{"compound": "Tm2TeS2", "space_group": "Immm", "method": "HSE06 hybrid DFT", "remark": "without spin-orbit coupling", "hole Fermi surface complexity factor (HSE06)": 1.7, "HSE06 hole effective mass along the lightest direction [m_0]": 0.17, "HSE06-calculated hole mass mh along the highest-mass direction [m_0]": 1.44, "smallest HSE06-calculated vertical energy distance from the hole band to the next band near the VB edge [eV]": 0.20, "assured hole Fermi surface complexity factor (HSE06)": 1.5, "assured HSE06 hole DOS effective mass [m_0]": 0.53}
{"compound": "Au2SnTeS2", "space_group": "Imm2", "method": "r2SCAN+rVV10", "formation energy from the elements [eV atom⁻¹]": -0.06}
{"compound": "Mn3Ir5", "space_group": "Cmmm", "system": "neutral Mn vacancy defect (VMn)", "method": "r2SCAN meta-GGA", "change in net magnetic moment per vacancy [Bohr magnetons]": 3.41}
{"compound": "Cd3ZnSe4", "space_group": "P-43m", "method": "HSE06 with spin-orbit coupling where it matters, averaged at 300 K, over all directions", "average hole effective mass (HSE06) [m_0]": 0.76}
{"compound": "YTiSbO6(11-22) surface", "space_group": "P312", "method": "r2SCAN+rVV10", "surface energy [J/m^2]": 1.34}
{"compound": "rutile TiO2", "system": "treated as non-magnetic", "method": "r2SCAN+rVV10", "computed band gap [eV]": 2.21, "measured": "TiO2 (rutile, P42/mnm): band gap = 3.0 eV (bulk)"}
{"compound": "Ba2Y2O5(100) surface", "space_group": "C2/m", "method": "r2SCAN meta-GGA", "surface energy [J/m^2]": 0.57}
{"compound": "Pd2InSe3", "space_group": "P-3m1", "method": "r2SCAN+rVV10", "bulk modulus [GPa]": 65}
{"compound": "Fe15O16", "space_group": "P1", "method": "HSE06 hybrid DFT", "formation energy from the elements [eV atom⁻¹]": -1.54}
{"compound": "Zr8Mo15O60(SeO4)", "space_group": "Cm", "method": "rev-vdW-DF2", "formation energy from the elements [eV atom⁻¹]": -2.40}
{"compound": "Ba24W6TcSbO48", "space_group": "Fm-3m", "system": "treated as non-magnetic", "method": "HSE06 hybrid DFT", "computed band gap [eV]": 2.82}
{"compound": "Cs2WO4(11-1) surface", "space_group": "C2/m", "method": "r2SCAN+rVV10", "surface energy [J/m^2]": 0.32}
{"compound": "HfNb2C3", "space_group": "C2/m", "system": "neutral C vacancy defect (VC)", "method": "r2SCAN meta-GGA", "change in net magnetic moment per vacancy [Bohr magnetons]": 0.00}
{"compound": "Hf3NiC", "space_group": "Cmcm", "method": "r2SCAN meta-GGA", "computed band gap [eV]": 0.00}
{"compound": "Y5Fe2Te2", "space_group": "Cmcm", "method": "r2SCAN+rVV10", "formation energy from the elements [eV atom⁻¹]": -0.70}
{"compound": "CuMgVO4", "space_group": "Cmcm", "method": "r2SCAN meta-GGA", "volume per atom [A^3/atom]": 10.9}
{"compound": "Y3Sn6N11(100) surface", "space_group": "P4bm", "method": "r2SCAN+rVV10", "remark": "the crystal distorts in a learned potential", "electron affinity Eea calculated with a semilocal XC functional [eV]": 3.83, "semilocal ionization energy [eV]": 5.12}
{"compound": "Mg3V2O8", "space_group": "Cmce", "system": "Cr-for-vanadium substitution (Cr_V)", "method": "the study of a defect (r2SCAN, along one configuration coordinate)", "full width at half maximum of the defect emission at 300 K [eV]": 0.72, "defect Huang-Rhys factor S": 12.1}
{"compound": "HoNbGe", "space_group": "P4/nmm", "method": "r2SCAN meta-GGA", "volume per atom [A^3/atom]": 20.9}
{"compound": "LaAgAl2", "space_group": "Cmcm", "system": "neutral La vacancy defect (VLa)", "method": "r2SCAN meta-GGA", "change in net magnetic moment per vacancy [Bohr magnetons]": 0.00}
{"compound": "HgSnS3", "space_group": "P21/m", "system": "neutral S vacancy defect (VS)", "method": "HSE06+D3", "change in net magnetic moment per vacancy [Bohr magnetons]": 0.00}
{"compound": "Sc4GeS2", "space_group": "Cmcm", "system": "(130) surface", "method": "r2SCAN meta-GGA", "r2SCAN energy change on adsorption of NH3 without dissociation [eV]": -1.09}
{"compound": "LiSr17Cu18P18(11-21) surface", "space_group": "P3m1", "method": "r2SCAN meta-GGA", "remark": "perhaps lowered by a distortion", "surface energy [J/m^2]": 0.97}
{"compound": "Ca2TiIrO6", "space_group": "P21/c", "method": "r2SCAN meta-GGA", "site magnetic moment (max.) [Bohr magnetons]": 0.34, "Js [T]": 0.00, "energy by which FM order is favored over the best competing order [meV per magnetic atom]": -10}